Crystal & Symmetry & Case & Functional & Result \\
\hline
HgGaAlSe$_{3}$Te & P1, #1 & - & SevenNet-l3i5 (machine-learned potential) & modulus of rigidity (Hill average) 14.70 GPa; E$_{VRH}$ 37.63 GPa; ν (Hill average) 0.280; v$_{L}$ (polycrystal) 2.974 km/s; polycrystalline shear wave velocity 1.644 km/s; Debye characteristic temperature from elastic data 177.8 K \\
NiPbH$_{6}$ & R-3m, #166 & +1.2% isotropic strain within the (10-10) plane & DFT-LDA & theoretical band gap 2.18 eV \\
GaAlSb$_{2}$ & Cm, #8 & - & MACE-MPA-0 (machine-learned potential) & compression modulus 43 GPa \\
C12H12O4 & C2/m & - & rVV10 & theoretical band gap 4.24 eV \\